Computed values

Task: estimate the RPBE result for a (10-11)-oriented surface of Cu3CdZnIn in R3m, #160.
Answer: DFT-RPBE H2 dissociation barrier starting from the gas-phase molecule 0.68 eV, H2 dissociation TS energy (RPBE) 0.68 eV and RPBE dissociative adsorption energy of H2 (adjacent fragments) -0.08 eV

Task: estimate the r2SCAN result for BaScSnS in Cmcm, #63.
Answer: formation enthalpy -1.5 eV atom⁻¹

Q: What does r2SCAN give for BaCeN2 in R-3m, #166?
A: The formation enthalpy is -1.2 eV atom⁻¹.

Q: What does r2SCAN give for LaNi4In in F-43m, #216?
A: The volume is 15 Å³ per atom.

Q: What does r2SCAN give for SrSm2Al2O7 in I4/mmm, #139 (remark: 4f moments left out)?
A: The net spin moment is 0.0 μB per atom.

Q: What does r2SCAN give for Ta3Ir2Pd7 in C2/m, #12?
A: The formation enthalpy is -0.5 eV atom⁻¹.

Q: What does r2SCAN give for GeO2 in Pnma, #62?
A: The calculated energy band gap is 3.4 eV.
In the lab, GeO2 (rutile, P42/mnm) shows a band gap of 4.68 eV.

Task: estimate the HSE06 result for elpasolite Cs2AgSbCl6.
Answer: calculated energy band gap 2.1 eV

Q: What does our DFT code (PBE) give for Si-doped W Σ5(310) GB (2 dopant atoms)?
A: The grain boundary energy is 0.610 J/m^2, the embrittling potency is 0.882 eV per solute and the grain boundary expansion is 0.848 Å.

Q: What does r2SCAN give for UPt in Cmcm?
A: The max. atomic moment is 2.29 μ_B, the μ_0M_s is 0.00 T, the magnitude of the spin polarization at the Fermi level is 0.0 % and the energy gain of the FM state over the most stable alternative spin configuration is -13 meV per magnetic atom.
In the lab, it shows a saturation moment per atom of 0.113 μB (CrB type).

Q: What does our DFT code (r2SCAN) give for the GaIn3P4/GaAs heterostructure with a cation-first interface and −0.9% strain in GaAs (remark: positive if it keeps its carrier in the second material)?
A: The ΔE_v is 0.258 eV and the CBM offset is 0.131 eV.

Task: estimate the r2SCAN result for a (116)-oriented surface of ThCu2Si2 in I4/mmm, #139.
Answer: specific surface energy 1.5 J/m^2

Task: estimate the r2SCAN result for a (111)-oriented surface of WMnB in Pnma, #62.
Answer: electron work function 4.7 eV

Q: What does r2SCAN give for cubic ScF3?
A: The electronic dielectric permittivity ε_el (r2SCAN meta-GGA) is 2.12.

Q: What does r2SCAN+rVV10 give for Lu3Y3Th2Rh8 in Pm-3m?
A: The volumetric mass density is 10.84 g/cm^3, the formation energy with respect to competing phases is 65 meV atom⁻¹, the E_coh per atom is 6.27 eV atom⁻¹ and the N(E_F) is 0.59 per eV per atom.

Task: estimate the r2SCAN+rVV10 result for LaGeTe in I4/mmm, #139.
Answer: volume 28 Å³ per atom

Q: What does r2SCAN+D4 give for CdI in C2/m, #12?
A: The volume is 37 Å³ per atom.

Q: What does r2SCAN give for NaBiO3 in Cmcm, #63?
A: The formation enthalpy is -1.2 eV atom⁻¹.

Task: estimate the DFT code (HSE06) result for the C_B(0,-1) C_B(0,0) C_N(0,-1) C_N(0,1) defect in hBN under (+1, +1)% strain.
Answer: Huang–Rhys parameter S 3.52, change in permanent dipole moment Δμ 18.4 D and T_1 energy above the ground state 1.26 eV

Task: estimate the PBEsol result for NaTc3Rh3P4 in P-6m2.
Answer: formation enthalpy -0.7 eV atom⁻¹

Q: What does PBE give for Hg5In5As6Se4 in C2, #5?
A: The net spin moment is 0.0 μB per atom.

Q: What does VASP (PBEsol with hybrid band edges) give for GaN:Mg (N_Mg = 10^16 cm⁻³, T_growth = 1050 °C, anion share = 1)?
A: The acceptor level E_A is 0.529 eV.

Task: estimate the r2SCAN+rVV10 result for Rh(AsF6)F2 in P-1, #2.
Answer: formation enthalpy -2.1 eV atom⁻¹

Q: What does a learned potential, on a structure that the potential relaxed and DFT didn't give for DyHfGa6 in Fm-3m, #225?
A: The MLIP-relaxed volume (no DFT relaxation) is 17.77 Å³ per atom, the E_f (MLIP energy and geometry, not DFT-relaxed) is -0.506 eV atom⁻¹ and the MLIP energy above competing phases (MLIP-relaxed structure, no DFT relaxation) is 20 meV atom⁻¹.